Calculated properties

Ga₂Al₂N₃P (R3m, rhombohedral), neutral antisite P on the Ga sublattice (PGa) (next to 1 N), 32-atom cell, chemical potentials of the pure elements
functional: MACE-MPA-0 (machine-learned potential)
remark: doubtful
E_f: 0.7 eV

Y₄Co₄InGa (P4/m, tetragonal)
functional: PBEsol+SOC
calculated band gap: 0.0 eV

MgCd₃SeSTe₂ (Cm, monoclinic)
functional: LDA
remark: doubtful: it includes the strain energy of another functional's geometry
ΔEf: -0.6 eV atom⁻¹

Sr2La4Sn3O2 (I4/mmm), (101) surface, 9.7 Å film
functional: r2SCAN
γ_surf: 0.8 J/m2

TiN₃Cl₃ (P1̄, triclinic), S on the Cl site (SCl) (site 2 of 3), 1/12 substitution
functional: RS-DDH
calculated largest eigenvalue gap in the neighborhood of the Fermi level: 2.919 eV
calculated HOMO-LUMO gap: 2.919 eV
total magnetic moment per cell: 1 μ_B
maximum spin magnetic moment on a single atom: 0.620 μ_B

CdHg4S4Te (I-4m2)
functional: r2SCAN
average volume per atom: 28 Å^3/atom

(112̄0)-oriented BeCd₄SSe₄ surface (R3m, rhombohedral), 8.2-Å-thick slab
functional: r2SCAN
γ_surf: 0.3 J/m2

NiAl₈ (I4/mmm, tetragonal), neutral missing Al atom (VAl) (next to 10 Al and 2 Ni), 27-site supercell
functional: r2SCAN
mean outward relaxation of the nearest neighbours around the defect: -0.041 Å
maximum host-atom displacement: 0.363 Å